WC predicts that MnFe5Ni2 [#139] has a magnetic moment per atom of 2.13 μB/atom.